Computed values

HSE gives KNbSe2 (P63/mmc) an E_form of -1.15 eV per atom.

r²SCAN predicts that HfTa2Fe3 (P4/mmm) has an E_form of -0.08 eV per atom.

r²SCAN predicts that PbTi2SnO6 (Amm2) has an E_form of -2.55 eV per atom.

rev-vdW-DF2 predicts that Cd2Sn2TeSSe2 (Cm) has an E_form of -0.40 eV per atom.

MS-PBEl predicts that TaPd3Si5 (Imm2) (remark: doubtful: it includes the strain energy of another functional's geometry) has an E_form of -0.13 eV per atom.

r²SCAN gives TiCuAu (P6/mmm) an E_form of -0.17 eV per atom.

HSE gives AgCu3Zn4 (P4/mmm) (remark: doubtful: it includes the strain energy of another functional's geometry) an E_form of -0.07 eV per atom.

GGA-PBEsol predicts that GeSnO3 (Pm-3m) has an E_form of -1.07 eV per atom.

r²SCAN predicts that GaAl6P7 (R3m) has an E_form of -0.72 eV per atom.

HSE predicts that PbLa3Te4 (Cmmm) (remark: doubtful: it includes the strain energy of another functional's geometry) has an E_form of -1.41 eV per atom.

PET-MAD-S 1.6 (machine-learned potential) gives Nb2Pt3 (Immm) an E_form of -0.70 eV per atom.

r2SCAN+D3(BJ) predicts that ordered TiS0.8Se1.2 (C2/m) has an E_form of -1.41 eV per atom.

vdW-DF-cx gives Au4In2Sn (R-3m) (remark: doubtful: it includes the strain energy of another functional's geometry) an E_form of -0.03 eV per atom.

LDA gives ordered Mg0.5Zn0.5Pd (Fm-3m) an E_form of -0.68 eV per atom.

HSE predicts that Pb2ZrO2Se2 (I4/mmm) has an E_form of -1.63 eV per atom.

optB88-vdW predicts that WRh (Pmma) (remark: doubtful: it includes the strain energy of another functional's geometry) has an E_form of -0.17 eV per atom.

r²SCAN predicts that AgCu4 (P42/m) (remark: doubtful: it includes the strain energy of another functional's geometry) has an E_form of 0.09 eV per atom.

MS-B86bl predicts that MoAlGe (I4mm) has an E_form of -0.24 eV per atom.

WC gives CaMg5Se6 (C2/m) (remark: doubtful: it includes the strain energy of another functional's geometry) an E_form of -1.40 eV per atom.

RPA@r2SCAN gives HgSiSe (P3m1) (remark: doubtful: it includes the strain energy of another functional's geometry) an E_form of 0.10 eV per atom.

vdW-DF3-opt2 predicts that AgAlSTe (I212121) (remark: doubtful: it includes the strain energy of another functional's geometry) has an E_form of -0.55 eV per atom.

GGA-PBEsol gives WCoNi2Si5 (Imm2) an E_form of -0.34 eV per atom.

vdW-DF3-opt1 gives TiSnPtSe6 (P3m1) (remark: doubtful: it includes the strain energy of another functional's geometry) an E_form of -0.60 eV per atom.

GGA-PBEsol predicts that AgIn6Sb (P4/mmm) has an E_form of 0.04 eV per atom.

GGA-PBEsol gives Ir6Ge2Si (P-62m) an E_form of -0.10 eV per atom.

GGA-PBEsol predicts that Sc3FeIn (Pm-3m) has an E_form of -0.10 eV per atom.

GGA-PBEsol predicts that Zr6AuZn (Pm-3) has an E_form of -0.28 eV per atom.

r²SCAN predicts that ordered Mg0.5Cd0.5S0.5Te0.25Se0.25 (P4/mmm) has an E_form of -0.94 eV per atom.

LDA predicts that CdSiP2 (I-42d) (remark: doubtful: it includes the strain energy of another functional's geometry) has an E_form of -0.20 eV per atom. When it is measured, the formation enthalpy is -108.8 kJ/mol.

LDA gives InAlTeS2 (Cm) (remark: doubtful: it includes the strain energy of another functional's geometry) an E_form of -0.64 eV per atom.

r2SCAN+D3(BJ) predicts that C5H4N2O3Te2 (P-1) has an E_form of -0.28 eV per atom.

vdW-DF2 predicts that B20 cobalt monogermanide (P213) has an E_form of 0.08 eV per atom.